Compound	Symmetry	Method	Remark	Energy of mixing from GaAl3 and InAl3 in the Cmmm structure [meV/atom]
InGaAl6	Immm	PBE+D3(BJ)	doubtful: it includes the strain energy of another functional's geometry	9.607